Computed values

1. Li5AlCl8 in No. 65: r2SCAN magnetic moment 0.0 μB/atom